NbTaWMo (space group Pmmm) / HSE / volume 16.6 Å³ per atom
PbSiGe2 (space group C2/m) / HISS / volume 25.4 Å³ per atom
tetragonal RbKTe (space group P4/nmm) / PET-OMat-S (machine-learned potential) / volume 45.8 Å³ per atom
BaMg4Ge2Si (space group P4/mmm) / HSE12 / volume 23.2 Å³ per atom